Calculated properties

r²SCAN predicts that HfZrS$_4$ [#115] (remark: doubtful: it includes the strain energy of another functional's geometry) has a ΔH$_f$ of -1.55 eV atom⁻¹.

GGA-PBE predicts that IrNiSi4 [R-3m] (at 2.5 GPa) has a DOS within ~0.2 eV of E$_F$ of 0.233 states/eV per atom.

LDA gives Cd$_2$ZnF$_2$Br$_4$ [#123] a ΔH$_f$ of -1.37 eV atom⁻¹.

PBE+U gives Ga$_9$Rh$_3$Gd$_2$ [#63] a ΔH$_f$ of -0.69 eV atom⁻¹.

MACE-MPA-0 (machine-learned potential) gives Zr$_2$LaKO$_6$ [#121] ((100) in-plane biaxial strain of +1.5%) a mean atomic volume of 14.5 Å³ per atom.

PBE+D3(BJ) gives Ga$_2$In$_2$Se$_3$Te [#156] a lowest optical phonon frequency at Γ (imaginary shown as negative) of 19.49 cm-1.

SCAN gives cubic perovskite AlYO$_3$ an electron effective mass m* of 0.47 m0.

Stillinger-Weber (force field) gives Cd$_6$S$_3$Se$_2$Te [#8] a compression modulus of 55 GPa.